Simulation summary

We ran r2SCAN on an O atom (neighbours Ga at 1.89 Å (which has 4 O), Zn at 2.05 Å (4 O), In at 2.15 Å (5 O), In at 2.33 Å (4 O); 3.13 Å from the defect) at an O vacancy (charge +1; the missing O was bonded to 2 In and 2 Zn; nearest metals In at 1.8 Å, In at 2.1 Å, Zn at 2.2 Å, Zn at 2.3 Å and Ga at 3.4 Å) in low-density amorphous InGaZnO4 (5.24 g/cm³) (remark: not checked against measurements; a learned potential made the glass; this form is never the stable one in HSE06) and found that its one-third of the trace of the ¹⁷O hyperfine tensor is -37.6 MHz, its smallest-magnitude ¹⁷O A-tensor principal component is -28.4 MHz, its principal value of A(¹⁷O) with the second-largest magnitude is -28.4 MHz and its ¹⁷O hyperfine principal value (largest in magnitude) is -56.1 MHz.